First-principles data

| formula | symmetry | experiment | theory | result |
|---|---|---|---|---|
| MnUCl6 | P-31c | - | DFT-HSE06 | calculated Eg^dir 3.07 eV |
| LaOs4Sb12 | Im-3 | - | DFT-r2SCAN | compression modulus 110 GPa |
| beryllium telluride | R-3m | - | r2SCAN+rVV10 | mean atoms-in-molecules (AIM) basin volume for Be 2.9 Å3; mean atoms-in-molecules (AIM) basin volume for Te 47.1 Å3 |
| Na5AtBr4 | C2/m | - | r2SCAN+rVV10 | electron effective mass mn* (density of states) 0.30 m0; conduction band effective density of states Nc at room temperature 4.1e+18 cm⁻³; ΔE to next CB 2.09 eV; hole effective mass mh* 0.97 m0; mh* (DOS) 4.8 m0; effective valence band density of states (300 K) 2.6e+20 cm⁻³ |
| rock-salt lead(II) selenide | - | smallest direct gap = 0.29 eV (rocksalt, 300 K, direct), band gap = 0.28 eV (300 K) | GW (G₀W₀@r2SCAN) | calculated Eg^dir 0.87 eV; spectral weight of the quasiparticle peak at the VBM 0.76; Z_CBM 0.78; calculated band gap including spin-orbit coupling 0.32 eV; calculated direct band gap with SOC 0.32 eV |
| Sr2MnIrO6 | I4/m | - | DFT-HSE06 | calculated Eg^dir 1.04 eV |
| Ca3Ga5 | Cmcm | - | DFT-r2SCAN | Fermi-level DOS projected onto Ca 3d orbitals (per eV per Ca atom) 0.21; Fermi-level DOS projected onto Ga 4s orbitals (per eV per Ga atom) 0.024; Fermi-level DOS projected onto Ga 4p orbitals (per eV per Ga atom) 0.21 |
| CuAgZnAl | P4mm | - | DFT-r2SCAN | wavelength at the reflectance minimum 660 nm; reflectance at the dip 64 % |
| Y7AuSe5 | Cmcm | - | r2SCAN+rVV10 | nearest-neighbour Y–Se distance 2.80 angstrom; nearest-neighbour Y–Au distance 2.96 angstrom |
| CuRh3O6 | Cmmm | - | r2SCAN+U | largest local spin moment inside an integration sphere 0.64 μB |
| Hf8Pd3Cu | P4/mmm | - | DFT-r2SCAN | average volume per atom 19.1 A^3/atom |
| Na2MgB4N4H20 | I41/a | - | DFT-r2SCAN | second-order elastic constant C11 23.6 GPa; second-order elastic constant C12 12.5 GPa; second-order elastic constant C13 12.4 GPa; second-order elastic constant C33 35.7 GPa; second-order elastic constant C44 4.9 GPa; second-order elastic constant C66 9.7 GPa |
| Na2UGeTe4 | P2/m | - | r2SCAN+rVV10 | net spin moment 0.25 μB/atom |
| FeMo2Se4 | P-1 | - | DFT-r2SCAN | nearest-neighbour Fe–Se distance 2.39 angstrom; nearest-neighbour Mo–Se distance 2.50 angstrom |
| Na2CaTiO4 | I-42m | - | DFT-r2SCAN | average volume per atom 15.3 A^3/atom |
| Y3InO | P1 | - | r2SCAN+rVV10 | shear modulus 30.2 GPa; Young's modulus (Y) 77.2 GPa; Poisson's ratio 0.28; D_calc 5.26 g/cm³; bulk modulus (K) 55.4 GPa; universal anisotropy factor AU 0.73 |
| Sr3Au2In9 | Immm | - | DFT-r2SCAN | width of the photon-energy range with hyperbolic dispersion 0.00 eV; average interband contribution to Im(ε) in the 800–2500 nm range 48 |
| Ta4AlGe | P4/mcc | - | DFT-r2SCAN | calculated band gap including spin-orbit coupling 0.00 eV |
| Tl2Y2TiS6 | C2/m | - | r2SCAN+rVV10 shifted to the HSE06 gap | calculated energy difference ΔE (absorption onset minus band gap) 0.24 eV; direct-transition absorption onset at α = 10 × 10⁴ cm⁻¹ 2.27 eV; optical absorption coefficient for vertical transitions at a wavelength of 589 nm 5.1 per μm; theoretical maximum power conversion efficiency of a 0.5 μm thick solar cell from direct absorption 23.4 % |
| La4PdSe3 | P2/c | - | r2SCAN+rVV10 | ρλ figure of merit along the worst transport axis 52.0 ×10⁻¹⁶ Ω m² |
| C5H6N2NiO6 | P-1 | - | r2SCAN+U+rVV10 | second-order elastic constant C45 10.1 GPa; second-order elastic constant C46 -3.4 GPa; second-order elastic constant C56 -7.6 GPa |
| Y4SbPS2 | P2/m | - | DFT-r2SCAN | ωp 3.99 eV; root-mean-square Fermi velocity 6.54 ×10⁵ m/s; resistivity–mean free path product (ρλ) 21.1 ×10⁻¹⁶ Ω m²; min. plasma freq. 3.63 eV; ωp,max 4.34 eV; resistivity scaling figure of merit ρλ for the best axis 18.4 ×10⁻¹⁶ Ω m² |
| Ba2CaMg3Sn4 | P-4m2 | - | DFT-r2SCAN | mean atoms-in-molecules (AIM) basin volume for Ba 31.0 Å3; mean atoms-in-molecules (AIM) basin volume for Ca 15.7 Å3; mean atoms-in-molecules (AIM) basin volume for Mg 9.3 Å3; mean atoms-in-molecules (AIM) basin volume for Sn 51.1 Å3 |
| CaEu(OH)2I2 | Cm | - | DFT-r2SCAN | effective electron mass at 10° to the a* axis 0.32 m0; electron m* (∥ b) 0.33 m0; electron effective mass at 10° from the c axis 0.34 m0 |